The band of the O-H stretch of hydrogen-bonded OH bonded to Si (one mode per cell) at the reacting site before the step Zr-O-H* + Hf(NMe2)4 → Zr-O-Hf(NMe2)3* + HNMe2 (earlier: ZrCl4 binds at O-H and loses Cl as HCl, then H2O replaces the grafted group's Cl with OH, releasing HCl (three times)) on low-cristobalite SiO2(101) (single-silanol coverage: 4.9 nm⁻²) (1.6 nm² per periodic cell) was studied in r2SCAN+rVV10, where its mean bond distance of the stretching bonds equals 0.981 Å, its Cartesian interatomic force constant along the bond equals 40.1 eV/Å² and its hydrogen-bonding distance r(H···O) equals 1.78 Å.
Within r2SCAN meta-GGA, P at the Σ7 (321)[-111] symmetric tilt grain boundary in fcc Cu (one solute atom per 0.96 nm²) (remark: not checked against measurements) is found to have a free surface segregation energy E_seg (bulk Cu substitutional reference, most stable site on either fracture surface, exothermic negative) of -1.52 eV.
An O atom (bonded to 2 In and 2 Zn; 3.49 Å from the defect) at an O vacancy (charge 0; the missing O was bonded to 1 In, 1 Ga and 1 Zn; nearest metals Zn at 1.5 Å, Ga at 1.7 Å, In at 2.5 Å, In at 3.1 Å and Ga at 3.4 Å) in amorphous indium gallium zinc oxide with an atomic ratio of In:Ga:Zn = 3:2:1 was studied in LAK on r2SCAN geometries (remark: such values missed their lab check; a learned potential made the glass), where its ¹⁷O quadrupole coupling constant (C_Q) equals 2.44 MHz.
Within HSE06 hybrid DFT, an As dangling bond (backed by two Ga and one In) with added H near the interface of Al2O3 on In0.5Ga0.5As(110) (0.6 Å into the In0.5Ga0.5As from interface 1, the upper (110) face of In0.5Ga0.5As against Al2O3) (remark: one site in one model; this method missed its lab check) is found to have an a_iso (75As, atom with the most spin, q = +1) of 26.6 MHz.
a shorted capacitor of tetragonal (P42/nmc) Hf0.5Zr0.5O2 (100) between O-ended IrO2(100) electrodes (8 cation planes thick, ordered alloy, clamped to the polar phase's lattice, pseudocubic indices, fourfold axis in the plane along the polar phase's long axis, rutile IrO2 strained to fit the film, abrupt single-domain model, planes counted from an interface, mean of both sides) was studied in r2SCAN+rVV10 (remark: not checked against measurements; an electrode reconstructed), where its N(EF) in cation plane 1 equals 0.0405 per eV per cation, its N(EF) in cation plane 2 equals 0.00265 per eV per cation, its N(EF) in cation plane 3 equals 0.00022 per eV per cation and its N(EF) in cation plane 4 equals 1.85e-05 per eV per cation.
zinc blende AlN co-doped with 25% Ca and 25% Ge on the cation sites (stress-free, Al24Ca12Ge12N48 SQS supercell, one configuration) was studied in r2SCAN+rVV10, where its effective number of nearest neighbors of Al equals 3.8, its average bond distance of Al to its bonded neighbors equals 1.903 Å, its effective number of nearest neighbors of Ge equals 3.8, its average bond distance of Ge to its bonded neighbors equals 1.886 Å, its effective number of nearest neighbors of Ca equals 3.9 and its average bond distance of Ca to its bonded neighbors equals 2.254 Å.
Within r2SCAN meta-GGA, an In atom (bonded to 5 O; 2.89 Å from the defect) at an O vacancy holding one H (charge -1; as H on metal; the missing O was bonded to 1 In and 2 Ga; nearest metals Ga at 1.7 Å, Ga at 1.9 Å, In at 2.2 Å, In at 3.2 Å and Ga at 3.5 Å) in amorphous In-Ga oxide (In:Ga = 1:2) (remark: such values missed their lab check, which had only other elements; a learned potential made the glass; the structure isn't a minimum in HSE06; metals trap two of the electrons, and in HSE06 such forms are almost never as stable as charge +1) is found to have a ¹¹⁵In NMR quadrupolar coupling parameter C_Q of -160 MHz and an asymmetry ηQ of the quadrupole coupling tensor of 0.14.
Within rev-vdW-DF2//r2SCAN+rVV10, the reaction Ca* + 2 F* + HCOOH(g) → Ca vacancy + CaF(HCOO)(g) + HF(g) at a top Ca atom (originally bonded to 7 F) on CaF2 (111) (1.52 nm² slab cell) (remark: r2SCAN+rVV10 missed its lab check on which materials etch) is found to have an overall reaction energy per atom removed of 5.56 eV.
Within LAK on r2SCAN+rVV10 geometries, Mo-site-doped 2H-MoTe2 (P63/mmc) with an atomic ratio Tc/(Mo + Tc) of 4.17% (5.4×10²⁰ cm⁻³) (3D bulk layered phase, charge-neutral ordered dopants, undoped r2SCAN+rVV10 cell, mm2 dopant site, no spin-orbit) (remark: not checked against measurements; another form is close in energy, and other methods may prefer it) is found to have an impurity scattering potential for electrons (rms matrix element times cell volume) at q = 0.59 Å⁻¹ and 0.02 eV from the conduction band edge of 54 eV Å³.
Within r2SCAN meta-GGA, an O atom (bonded to 2 Ga and 1 Zn; 2.88 Å from the defect) at an O vacancy (charge +2; the missing O was bonded to 3 Ga; nearest metals Ga at 2.4 Å, Ga at 2.7 Å, Ga at 2.9 Å, Ga at 3.3 Å and Ga at 3.5 Å) in amorphous indium gallium zinc oxide with an atomic ratio of In:Ga:Zn = 1:4:1 (remark: not checked against measurements; a learned potential made the glass; without the cell's charged background, about 0.2 eV higher per unit of positive charge; with the core hole its sign may differ) is found to have an initial-state ΔBE(O 1s) vs. the O mean in the defect-free film of -0.07 eV and an initial-state O 1s core-level shift (CLS) from the same atom's binding energy in the pristine structure of 0.24 eV.
An In atom (bonded to 5 O at 2.09 to 2.18 Å) in non-crystalline In-Zn oxide of metal composition In:Zn = 2:1 (melt-quench model no. 3, without defects) was studied in LAK on r2SCAN geometries (remark: such values missed their lab check, which had only other elements; a learned potential made the glass), where its ¹¹⁵In NMR quadrupolar coupling parameter C_Q equals -143 MHz.
An O atom (bonded to 3 In and 1 Ga; 3.18 Å from the defect) at an O vacancy (charge +2; the missing O was bonded to 3 In; nearest metals In at 2.4 Å, In at 2.6 Å, In at 2.8 Å, In at 2.8 Å and Ga at 2.9 Å) in non-crystalline In-Ga oxide of metal composition In:Ga = 3:1 was studied in r2SCAN meta-GGA (remark: not checked against measurements; a learned potential made the glass; without the cell's charged background, about 0.2 eV higher per unit of positive charge; with the core hole its sign may differ), where its initial-state ΔBE(O 1s) vs. the O mean in the defect-free film equals 0.63 eV and its initial-state O 1s core-level shift (CLS) from the same atom's binding energy in the pristine structure equals 0.02 eV.